{"compound": "zinc-blende GeSi", "space_group": "F-43m", "system": "Au on Si's site, ordered model, charge +1, no free-carrier scattering", "method": "PBEsol (partly with r2SCAN force constants) + T-matrix and Boltzmann transport", "remark": "the same calculation in r2SCAN missed its lab check on dopants that give free carriers; rough, as its electronic state depends on the k-points; the real, disordered material conducts heat much less well; the force constants are rough", "threshold defect concentration (lowering the lattice thermal conductivity at 300 K by 10%) [cm⁻³]": 2.6e+17, "threshold defect concentration (lowering the lattice thermal conductivity at 300 K by 50%) [cm⁻³]": 8.1e+18}
{"compound": "amorphous multicomponent oxide with In, Ga and Zn cations in a mole ratio of 1:2:1", "system": "O atom (bonded to 1 In and 2 Ga; to 2 In and 2 Ga without the defect; 3.71 Å from the defect) at interstitial H (charge -1; as a hydroxyl; nearest metals Ga at 2.4 Å, Ga at 2.4 Å, In at 2.8 Å, Ga at 2.9 Å and Ga at 3.0 Å)", "method": "HSE06 on r2SCAN geometries", "remark": "such values missed their lab check; a learned potential made the glass; it may ionize in a larger cell; metals trap two of the electrons, and in HSE06 such forms are almost never as stable as charge +1; includes a lasting rearrangement of the glass", "quadrupole coupling C_Q of ¹⁷O [MHz]": 5.22}
{"compound": "ruthenium aluminide", "space_group": "Pm-3m, No. 221", "system": "under [210] uniaxial tensile stress", "method": "r2SCAN meta-GGA", "volume change (at 1% tensile strain) [%]": 0.4, "volume change (at 2.5% tensile strain) [%]": 1.1, "volume change (at 5% tensile strain) [%]": 2.2, "volume change (at 7.5% tensile strain) [%]": 3.5, "volume change (at 10% tensile strain) [%]": 4.7, "volume change (at 12.5% tensile strain) [%]": 6.0}
{"compound": "conversion of adsorbed CH2 and adsorbed oxygen into adsorbed CH and adsorbed OH on Ir(100)", "method": "harmonic transition-state theory on optB88-vdW//rev-vdW-DF2", "remark": "the same calculation in rev-vdW-DF2 missed its lab check on barriers; a lower minimum lies just before the saddle", "log10 of the forward rate constant in s⁻¹ (200 °C, per site at unit coverages)": 7.7, "log10 of the forward rate constant in s⁻¹ (300 °C, per site at unit coverages)": 8.5, "log10 of the forward rate constant in s⁻¹ (400 °C, per site at unit coverages)": 9.1}
{"compound": "reaction Rh(MeCp)(chd)* + H* → Rh(chd)* + MeCpH* on Rh(100)", "system": "MeCpH: 1-methylcyclopentadiene, chd: 1,3-cyclohexadiene", "method": "r2SCAN+rVV10//rev-vdW-DF2", "remark": "the same calculation in rev-vdW-DF2 missed its lab check; an adsorbed state has a lower form, perhaps behind a barrier; the path may rise further; only an estimate, as no saddle converged", "activation barrier from the separately adsorbed reactants [eV]": 0.22}
{"compound": "wurtzite aluminum nitride", "system": "Hf incorporated on the Al sublattice adjacent to Hf incorporated on the Al sublattice, charge -1, spin 1/2, about Cs symmetry, nucleus: Al with 4 N at 1.86 to 1.90 Å, 3.3 Å from the atom with the most spin, mean of 2 alike", "method": "DD-PBE0 on HSE06 geometries", "quadrupole coupling eQVzz/h of ²⁷Al [MHz]": 2.26, "net spin on the atom (in its Voronoi cell) [electrons]": 0.007}
{"compound": "BN", "space_group": "F-43m", "system": "Ni on B's site, charge +1, spin 1, about Cs symmetry", "method": "PBEsol on HSE06 geometries", "net spin on all the B atoms [electrons]": 0.08, "net spin on all the N atoms [electrons]": 0.90, "net spin on all the Ni atoms [electrons]": 1.03}
{"compound": "ordered Hf0.5Zr0.5O2", "space_group": "Pc, No. 7", "system": "Sc incorporated on the Hf sublattice adjacent to Ti incorporated on the Hf sublattice, polar orthorhombic phase, Hf and Zr in alternate (001) planes, charge 0, spin 1/2, about C1 symmetry, nucleus: Ti with 7 O at 1.86 to 2.34 Å, part of the defect, 2.16 Å from the atom with the most spin", "method": "PBEsol on HSE06 geometries", "remark": "a lower, rearranged state exists", "net spin on the atom (in its Voronoi cell) [electrons]": -0.023}
{"compound": "3C-silicon carbide", "space_group": "F-43m, No. 216", "system": "F incorporated on the C sublattice, q = +2, 1 unpaired spin, defect density 1e20 cm⁻³, without phonon-carrier scattering", "method": "HSE06 (partly with r2SCAN force constants) + T-matrix and Boltzmann transport", "remark": "the same calculation in r2SCAN missed its lab check on dopants that give free carriers; the defect's scattering is probably a little low; leaves out scattering by the defect's spin or reorientation; from a small supercell, whose images affect the defect strongly; rough, as an atom is too loosely held to be harmonic", "mean phonon-defect scattering rate (2 THz) [ns⁻¹]": 5.0, "mean phonon-defect scattering rate (3 THz) [ns⁻¹]": 720, "mean phonon-defect scattering rate (4 THz) [ns⁻¹]": 27, "mean phonon-defect scattering rate (6 THz) [ns⁻¹]": 77, "mean phonon-defect scattering rate (8 THz) [ns⁻¹]": 170, "mean phonon-defect scattering rate (12 THz) [ns⁻¹]": 84}
{"compound": "chlorine interstitial in a-In2O3", "system": "where at charge -1 it settles as chloride, Cl forming 2.48 Å and 2.82 Å bonds to In, Fermi level at the bottom of the conduction band, ½Cl2 as the reference state", "method": "DD-PBE0", "remark": "a learned potential made the glass; not checked against measurements; one site in one model", "formation energy (charge -1) [eV]": -1.34}
{"compound": "layer of O adatoms on Si-terminated ZrSi2(021)", "system": "axes c < a < b, 4.9 O atoms/nm²", "method": "r2SCAN+rVV10 on rescaled rev-vdW-DF2 geometries", "remark": "the same calculation in rev-vdW-DF2 missed its lab check on pure metals", "mean adsorption energy per O atom (O taken from gaseous H2O minus H2, negative if exothermic) [eV]": -1.32}
{"compound": "amorphous In-Ga-Zn oxide (In:Ga:Zn = 5:1:3)", "system": "O atom (neighbours Ga at 1.85 Å (which has 4 O), Zn at 2.04 Å (4 O), In at 2.11 Å (5 O), Zn at 2.26 Å (4 O); 3.52 Å from the defect) at an O vacancy (charge +2; the missing O was bonded to 1 In, 1 Ga and 1 Zn; nearest metals Ga at 1.8 Å, Zn at 2.1 Å, In at 2.4 Å, Zn at 3.3 Å and In at 3.4 Å), 1 eV broadening, energy scale calibrated to ZnO's measured peak", "method": "r2SCAN with a full core hole", "remark": "such values missed their lab check; a learned potential made the glass", "onset of the O K-edge absorption (where the cross-section reaches 0.25 Mb) [eV]": 532.19, "centroid of the O K-edge absorption (over 528 to 548 eV) [eV]": 538.39, "peak energy of the O K-edge absorption (1st of 4 peaks) [eV]": 535.0, "peak energy of the O K-edge absorption (2nd of 4 peaks) [eV]": 536.5, "peak energy of the O K-edge absorption (3rd of 4 peaks) [eV]": 542.1, "peak energy of the O K-edge absorption (4th of 4 peaks) [eV]": 543.9}
{"compound": "aluminum arsenide", "space_group": "F-43m, No. 216", "system": "substitutional Be on the Al site at the As-core 90° Shockley partial, Burgers vector 1/6⟨112⟩, line along ⟨110⟩, glide plane (111), core structure: glide set, with the double-period reconstruction, one defect per 16.1 Å of line", "method": "HSE06 on r2SCAN geometries", "remark": "the same calculation in r2SCAN missed its lab check in Si; includes the potential of a charged line, which depends on the cell", "binding energy to the dislocation (positive if they attract, Fermi level 0.77 eV above the valence band) [eV]": 0.54, "binding energy to the dislocation (positive if they attract, Fermi level 1.45 eV above the valence band) [eV]": 0.54}
{"compound": "Y on Ni's site in amorphous Ni60Nb40", "system": "mean over sites", "method": "r2SCAN meta-GGA", "remark": "a learned potential made the glass", "Bader charge of Y [e]": 1.36, "Bader volume of Y [Å³]": 13.9, "magnetic moment of Y [μB]": 0, "distance from Y to its nearest atom [Å]": 2.54}
{"compound": "polar orthorhombic (Pca21) HfO2 with Ca on 6.25% of the cation sites and Nb on 12.5% of the cation sites", "system": "stress-free, one quasi-random Hf26Nb4Ca2O64 cell", "method": "r2SCAN+rVV10", "remark": "linear only in small fields", "mean static permittivity (at fixed strain)": 25.5, "static permittivity along the long axis a (at fixed strain)": 20.8, "static permittivity along b (at fixed strain)": 30.5, "static permittivity along the polar axis c (at fixed strain)": 25.0}
{"compound": "Zn2SnO4 (P4122) with W on 12.5% of the Zn sites (3.1×10²¹ cm⁻³)", "system": "periodic array of neutral dopants, site beside 6 O, at the undoped r2SCAN lattice, site symmetry 2, no spin-orbit coupling", "method": "r2SCAN meta-GGA", "remark": "not checked against measurements; the Fermi level is uncertain", "Fermi level above the conduction band edge [eV]": 1.848}
{"compound": "COOH adsorbed on Ru(0001) precovered with 1.3 dmbd per nm²", "system": "1.59 nm² cell, dmbd: 2,3-dimethylbutadiene", "method": "rev-vdW-DF2", "remark": "this method missed its lab check on clean surfaces; the clean surface's cell may differ in width", "change in adsorption energy from the clean surface (positive if weaker) [eV]": -0.22}
{"compound": "diamond cubic Si", "space_group": "Fd-3m", "system": "Zn on Si's site next to interstitial Na, net spin 1 μB at charge 0 and 0 μB at charge -1", "method": "r2SCAN meta-GGA", "remark": "less sure for a partly filled level; depends on the cell's size", "mass-weighted displacement ΔQ between the charge states (0/-1) [amu^½ Å]": 0.61, "largest displacement of an atom between the charge states (0/-1) [Å]": 0.04}
{"compound": "a-HfO2/a-Al2O3 interface with a nearby oxygen vacancy", "system": "a-HfO2 side, 5.5 Å from interface 1, site with 3 Hf nearest neighbors", "method": "HSE06 hybrid DFT", "remark": "one site in one model", "net spin moment (charge state 0) [μB]": 0.00, "shortest distance across the vacancy, Hf-Hf (charge state 0) [Å]": 3.38}
{"compound": "second intermediate in the aqueous cleavage of the Si-N bond of Si(OSiH3)3-NHSiH3 (a cluster model of silicon oxynitride) by H2PO4⁻", "system": "3 further explicit waters, etchant at 1 mol/L, associative path; at this point: adduct", "method": "ωB97M-V/SMD//B3LYP-D4", "Si-N Wiberg bond order (bond to the leaving group)": 0.43, "intrinsic atomic orbital charge on the central Si [e]": 1.83, "intrinsic atomic orbital charge on the leaving N [e]": -0.94}
{"compound": "bare rutile-phase SnO2(110) slab", "system": "reaction Sn* + 2 GaCl3(g) → [2 Ga in Sn's place, with 2 Cl adsorbed]* + SnCl4(g) at a top Sn atom (originally bonded to 5 O), lateral cell area of 1.29 nm²", "method": "r2SCAN+rVV10", "remark": "not checked against measurements; sensitive to the slab's thickness; the new atom lies far from the old one's site", "reaction energy of the conversion [eV]": -2.72}
{"compound": "reaction Co(EtCp)2* → Co(EtCp)* + (EtCp)* on Si-terminated CoSi2(111) precovered with 6.1 Co per nm²", "system": "simulation cell of 1.49 nm² in the surface plane", "method": "r2SCAN+rVV10//rev-vdW-DF2", "remark": "the same calculation in rev-vdW-DF2 missed its lab check on clean surfaces' barriers; may include the slab's own magnetism; the path may rise further; only an estimate, as no saddle converged", "activation barrier from the adsorbed reactant [eV]": 1.12}
{"compound": "bare Cu(100)", "system": "surface Cu atom (bonded to 8 Cu, and to N of the adsorbate; 0.1 Å above the adsorbate-free surface's top heavy atom; one of 4 alike) beside adsorbed atomic N, coverage 0.99 per nm²", "method": "r2SCAN ΔSCF on r2SCAN+rVV10 geometries", "core-level Cu 2p3/2 binding energy (from the Fermi level, calibrated to one measured line) [eV]": 932.57, "core-level Cu 2p3/2 binding-energy shift (relative to the substrate's own line) [eV]": -0.24, "initial-state part of the Cu 2p3/2 shift (relative to the substrate's own line) [eV]": -0.11, "final-state (screening) part of the Cu 2p3/2 shift (relative to the substrate's own line) [eV]": -0.13}
{"compound": "cleavage of the TaF4–NiPr2 bond in gas-phase TaF4(NiPr2)", "method": "ωB97M-V//ωB97X-D3(BJ)", "remark": "not checked against measurements", "bond dissociation energy at 0 K [eV]": 3.78}
{"compound": "reaction AlCpI2* → AlI2* + (Cp)* on Al-terminated NiAl(100)", "method": "harmonic transition-state theory on RPBE//rev-vdW-DF2", "remark": "an adsorbate has partly split", "log10 of the backward rate constant in s⁻¹ (300 °C, per site at unit coverages)": 6.4}
{"compound": "alpha-quartz silica", "system": "P incorporated on the Si sublattice adjacent to Sn incorporated on the Si sublattice, charge 0, spin 1/2, about C1 symmetry, nucleus: Sn with 4 O at 1.96 to 2.17 Å, part of the defect and with the most spin", "method": "HSE06 hybrid DFT", "remark": "the isotropic part lacks core polarization", "principal ¹¹⁹Sn hyperfine value (smallest in size) [MHz]": -15885, "principal ¹¹⁹Sn hyperfine value (middle in size) [MHz]": -15937, "principal ¹¹⁹Sn hyperfine value (largest in size) [MHz]": -16549}
{"compound": "amorphous Zn2SiO4", "system": "reaction Si-O + H2 → Si-H + H-O of one molecule with one Si-O bond, at one 1.68 Å bond picked as typical, with the attacked Si bonded to 4 O, and the leaving O to 1 Si and 3 Zn at angles of 87°, 108° and 108° to the bond", "method": "transition-state theory on r2SCAN+rVV10", "remark": "not checked against measurements; a learned potential made the glass; other bonds change too; reducing the cations instead may be far more favourable; the highest of 2 saddles; no tunnelling or back reaction", "log10 of the prefactor in s⁻¹ (including the zero-point term, 25 °C)": 11.4, "log10 of the prefactor in s⁻¹ (including the zero-point term, 400 °C)": 11.9, "log10 of the prefactor in s⁻¹ (including the zero-point term, 900 °C)": 12.0}
{"compound": "hafnium silicate", "space_group": "I41/amd, No. 141", "system": "Ni incorporated on the Hf sublattice, μi = μi(pure element) for every species", "method": "HSE06 hybrid DFT", "remark": "a hybrid suits this metal reservoir poorly; not checked against measurements", "formation energy with Fermi level at valence band top (charge -3) [eV]": 21.75}
{"compound": "indium phosphide", "space_group": "F-43m, No. 216", "system": "In_P at the P core of the 30° Shockley partial dislocation, Burgers vector 1/6⟨112⟩, line along ⟨110⟩, glide plane (111), core structure: glide set, with its core atoms paired along the line, one defect per 16.7 Å of line", "method": "r2SCAN meta-GGA", "remark": "this method missed its lab check in Si", "binding energy to the dislocation (positive if they attract, Fermi level 0.49 eV above the valence band) [eV]": 1.50, "binding energy to the dislocation (positive if they attract, Fermi level 0.99 eV above the valence band) [eV]": 1.46}
{"compound": "W vacancy near the interface of h-BN on single-layer WSe2", "system": "interface 2, 3.2 Å into the single-layer WSe2, bonded to 6 Se", "method": "r2SCAN+rVV10", "remark": "one site in one model; includes a wider rearrangement of the stack; the carrier is trapped on other atoms nearby; not converged with the cell's size; the same calculation in HSE06 missed its lab check", "effective correlation energy U (charge 0) [eV]": 0.67, "effective correlation energy U (charge -1) [eV]": 0.62, "effective correlation energy U (charge -2) [eV]": 0.64}
{"compound": "clean InP (110)", "system": "neutral Si atom on P's site, 1.47 nm² slab cell", "method": "r2SCAN+rVV10", "Bader charge of the Si atom (in the top atomic layer) [e]": -0.35, "Bader charge of the Si atom (in the second atomic layer) [e]": -0.40, "Bader charge of the Si atom (in the third atomic layer) [e]": -0.43, "Bader charge of the Si atom (in the fourth atomic layer) [e]": -0.41, "Bader charge of the Si atom (in the sixth atomic layer) [e]": -0.42}
{"compound": "substitutional S on the Si sublattice at the (211) twin boundary in C11b WSi2", "system": "one solute per 0.85 nm² of GB, occupying the Si site that is most compressed", "method": "r2SCAN meta-GGA", "remark": "not checked against measurements", "segregation energy from a substitutional site in bulk WSi2 (negative if bound) [eV]": -0.96}